- Mg2Cd4S5Te in Cm: HSEsol calculated band gap E$_g$ 1.66 eV